First-principles data

compound  space group  case  theory  remark  result
Ti4CoCu3 intermetallic  P4mm  magnesium incorporated on the titanium sublattice (site 1 of 3), 1-in-16 replacement  BEEF-vdW  -  density of states within about 0.4 eV of the Fermi level 0.930 states/eV per atom; spin polarisation near the Fermi level -13.72 %; net spin moment of the cell 2.017 μB; largest spin moment on one atom 0.746 μB
InTe  Fm-3m  Al substituting for In, 1 in 16  PBEsol  -  density of states within about 0.4 eV of the Fermi level 0.429 states/eV per atom
RuCo2Ni3Al6 intermetallic  Pmm2  -  TM  -  density of states within about 0.4 eV of the Fermi level 0.381 states/eV per atom; spin polarisation near the Fermi level 10.24 %; largest spin moment on one atom 0.727 μB
Ba3Au4Cu2 intermetallic  C2/m  -  HSE12s  -  density of states within about 0.4 eV of the Fermi level 0.337 states/eV per atom
MnAl12 intermetallic  Im-3  chromium incorporated on the aluminum sublattice, 1-in-24 replacement  mTASK  doubtful: the cells may be in different spin or electronic states, so their differences needn't come from the stated change  density of states within about 0.4 eV of the Fermi level 0.355 states/eV per atom; net spin moment of the cell 6.887 μB
CaAg8Zn4 intermetallic  C2/m  neutral zinc monovacancy, calculated in a cell of 26 atoms  optPBE-vdW  -  density of states within about 0.4 eV of the Fermi level 0.328 states/eV per atom
Al8C3N4  R-3m  -  AM05  -  density of states within about 0.4 eV of the Fermi level 0.093 states/eV per atom
Ti2AgAl3  R-3m  Si substituting for Al, 1 in 12  r2SCAN  -  density of states within about 0.4 eV of the Fermi level 0.547 states/eV per atom; spin polarisation near the Fermi level -31.72 %; largest spin moment on one atom 0.837 μB
Mg8In  I4/mmm  neutral B interstitial, 27-atom cell  OFR2  -  density of states within about 0.4 eV of the Fermi level 0.367 states/eV per atom
hafnium zirconium titanium germanide (HfZrTi6Ge4)  Amm2  -  BLYP  -  density of states within about 0.4 eV of the Fermi level 1.067 states/eV per atom
fcc copper  -  cobalt on a lattice site, 3.7% Co-doped  TM  -  density of states within about 0.4 eV of the Fermi level 0.351 states/eV per atom; spin polarisation near the Fermi level -12.72 %; net spin moment of the cell 1.812 μB; largest spin moment on one atom 1.650 μB
tantalum tungsten aluminum carbide (Ta5WAl2C4)  P-3m1  neutral tungsten monovacancy, calculated in a cell of 48 atoms  HSE06  -  density of states within about 0.4 eV of the Fermi level 0.198 states/eV per atom
SrCaAuAl  Amm2  neutral Ca vacancy, 24-atom cell  r2SCAN  -  density of states within about 0.4 eV of the Fermi level 0.699 states/eV per atom
CaYSn2  P4/mmm  -  mTASK  -  density of states within about 0.4 eV of the Fermi level 0.449 states/eV per atom
hafnium niobium vanadium nitride (HfNb2V3N6)  P3m1  neutral hafnium monovacancy, calculated in a cell of 48 atoms  HSE12  -  density of states within about 0.4 eV of the Fermi level 0.185 states/eV per atom
niobium(II) sulfide  P-3m1  -  TASK  -  density of states within about 0.4 eV of the Fermi level 0.576 states/eV per atom
Mg3AlB8  P6/mmm  neutral Al-on-Mg antisite (site 1 of 2), 48-atom cell  optB88-vdW  -  density of states within about 0.4 eV of the Fermi level 0.171 states/eV per atom
V6RuCo intermetallic  Pm-3  nickel incorporated on the cobalt sublattice, 1-in-4 replacement  r2SCAN  -  density of states within about 0.4 eV of the Fermi level 0.854 states/eV per atom
Nb10Sn7 intermetallic  P-31m  -  LDA  -  density of states within about 0.4 eV of the Fermi level 0.667 states/eV per atom
CaMg14Hf  P-6m2  -  BEEF-vdW  -  density of states within about 0.4 eV of the Fermi level 0.566 states/eV per atom
La6In2CO  Fm-3m  chlorine incorporated on the carbon sublattice, 1-in-4 replacement  r2SCAN+SOC  -  density of states within about 0.4 eV of the Fermi level 0.536 states/eV per atom
pentacopper silicide  Cm  neutral copper monovacancy (site 1 of 5), calculated in a cell of 36 atoms  HSE06  -  density of states within about 0.4 eV of the Fermi level 0.230 states/eV per atom
Mg7In intermetallic  C2/m  zinc incorporated on the indium sublattice, 1-in-4 replacement  PBEsol  -  density of states within about 0.4 eV of the Fermi level 0.420 states/eV per atom
tin zinc chromium selenide (SnZnCrSe4)  Imma  indium incorporated on the tin sublattice, 1-in-4 replacement  r2SCAN  -  density of states within about 0.4 eV of the Fermi level 0.281 states/eV per atom; spin polarisation near the Fermi level 35.91 %; net spin moment of the cell 11.75 μB; largest spin moment on one atom 3.161 μB